Simulation summary

Crystal	Symmetry	System	Theory	Remark	Result
boron nitride	#216	v_{N}–H_{i} pair, charge +1, spin 1/2, about C3v symmetry, nucleus: B with 3 N at 1.49 to 1.51 Å, 1.98 Å from the atom with the most spin, mean of 3 alike	r2SCAN on HSE06 geometries	in a test radical the isotropic part was over 25% off the all-electron value	¹¹B Fermi contact term A_iso 62.3 MHz; b(¹¹B) (A∥ = a + 2b) 12.7 MHz
InGaZnO4 in the amorphous phase	-	Zn atom (bonded to 4 O and 1 H; to 4 O without the defect; 2.00 Å from the defect) at an O vacancy with one H 2.2 Å away (charge -1; as H on metal; the missing O was bonded to 1 Ga and 2 Zn; the metals nearest to the vacant site are Zn at 1.6 Å, Ga at 1.7 Å, Zn at 1.7 Å, Zn at 2.7 Å and Zn at 3.3 Å)	HSE06 on r2SCAN geometries	such values missed their lab check; a learned potential made the glass; it may ionize in a larger cell; metals trap two of the electrons, and in HSE06 such forms are almost never as stable as charge +1	QCC C_Q for Zn-67 -25.3 MHz
InF3(01-12)	-	ligand transfer F* + HCOOH → HCOO* + HF, which hands HCOO to a top In atom (originally bonded to 6 F), 1.17 nm² cell	r2SCAN+rVV10	this method missed its lab check on barriers; a lower path may exist; the barrier may be largely the molecule's release from another site	energy barrier from the adsorbed state 1.00 eV; ΔE_TS (relative to the separated reactants) -0.19 eV; reverse barrier from the adsorbed products 0.26 eV
ZrCp(NMe2)3 adsorbed on α-cristobalite SiO2(101) with 4.9 F per nm²	-	coverage 0.61 per nm², reacted: split into ZrC9H17N2F (with F from the surface, unbound) and C2H6N (on Si), 1 Zr-N bond opened	HSE06-D3//r2SCAN+rVV10	not checked against measurements; other products may be lower	ΔE_ads, reactive, from the gas phase (exothermic < 0) -1.47 eV
aqueous-phase reaction of OH⁻ and N(CH3)4⁺ with the silicon cluster model SiHF2-SiH3 that breaks the Si–Si bond	-	associative route in 1 M pre-associated etchant with 3 extra explicit solvent waters	ωB97M-V/C-PCM//B3LYP-D4	this method missed its lab check; the change with temperature is unreliable	log10(k_Eyring/s⁻¹) per bond at 80 °C with 1 mol/L pre-associated etchant 5.9
adsorbate-free β-phase Ga2O3(010)	-	ordered monolayer of the alcohol C12H26O (R-OH → RO* + H*, R = dodecyl, H* on a surface anion)	optB88-vdW on rev-vdW-DF2 geometries	this kind of calculation missed its lab check; at one density or more, includes a rearrangement of the surface	surface coverage that minimizes the energy per molecule (out of 1.46, 2.91 and 4.37) 1.46 molecules/nm²
clean GaP(110)	-	reaction Ga(C2H5)3(g) → Ga(C2H5)2* + C2H5* (dissociative adsorption; Ga(C2H5)2 goes to the P atom and C2H5 to the Ga atom) at two bonded surface atoms (bare Ga and bare P), 1.25 nm² cell	r2SCAN+rVV10	-	dipole change Δp along the outward normal, adsorbed products vs. surface before the step 0.46 e Å
aqueous cleavage of the Si-N bond of SiCl(OH)2-NHSiH3 (a cluster model of nitride with leftover Cl) by OH⁻ with N(CH3)4⁺	-	3 more waters included explicitly, 1 mol dm⁻³ etchant with its components already associated, proceeds associatively, not by the lowest path found	ωB97M-V/C-PCM//B3LYP-D4	this method missed its lab check; ωB97M-V's Si-N barriers are far below those from measured etch rates	Gibbs free energy barrier at 25 °C (largest rise from the reactants or any preceding minimum) 75.1 kJ/mol